Computed values

unmodified (-111) face of monoclinic-phase HfO2, reaction Hf(Me2amd)* + H(Me2amd)(g) → Hf(Me2amd)2* + H* (on O) (Me2amd = N,N'-dimethylacetamidinate) at a top Hf atom (originally bonded to 6 O), surface area of 1.31 nm² per cell by ωB97M-V//r2SCAN+rVV10 (remark: not checked against measurements; a state may be metastable) => ΔE of ligand uptake -1.15 eV
reaction Al(CH3CH(CH2)CH3)I* → Al(CH3CH(CH2)CH3)* + I* on Al/Cu-terminated θ-CuAl2(101) by harmonic transition-state theory on r2SCAN+rVV10//rev-vdW-DF2 (remark: the same calculation in rev-vdW-DF2 missed its lab check on barriers) => decadic logarithm of the forward rate coefficient in s⁻¹ at 200 °C 10.5, decadic logarithm of the forward rate coefficient in s⁻¹ at 300 °C 10.8, decadic logarithm of the forward rate coefficient in s⁻¹ at 400 °C 11.1, log₁₀(k_−1/s⁻¹), reverse step, per site with θ = 1 for each reacting adsorbate, T = 300 °C 8.6